Computed values

Compound  Symmetry  Theory  Remark  Highest phonon wavenumber at q = 0 (without LO–TO splitting) [1/cm]
LiRh₂NiC (lithium rhodium nickel carbide)  P4/mmm  MACE-MPA-0 (machine-learned potential)  without LO-TO splitting  517